DFT results

Formula; System; Functional; Ge-O distance at the transition state (a bond that the reaction forms) [Å]; O-H distance at the transition state (a bond that the reaction forms) [Å]; Ge-H distance at the transition state (a bond that the reaction forms) [Å]; O-H bond length at the saddle point, shorter of two broken bonds [Å]; Transition-state O-H bond length, longer of the two bonds broken [Å]; TS bond distance of the Ge–Ge bond cleaved in the reaction [Å]
H/Ge(100)-(2×1) with H-Ge-Ge-H dimers; etch step (*Ge)2(*GeH)Ge(OH) + H2O(g) + H2O(g) → (*Ge)(*GeH)Ge(OH)2 + *GeH + H2O(g) (H2O breaking the Ge-Ge back bond, with a second H2O as the proton's relay), 1.28 nm² cell; r²SCAN+rVV10; 1.87; 1.06; 1.81; 1.23; 1.41; 3.42